formula & case & theory & average DOS within approximately ±0.2 eV of the Fermi level [states/eV per atom] & spin polarization ratio near the Fermi energy [%] & largest atomic spin magnetic moment [Bohr magnetons] \\
\hline
Fe & (0001) film, about 8 Å thick, with Ni for the outermost Fe & DFT-LDA & 1.228 & -3.90 & 2.049 \\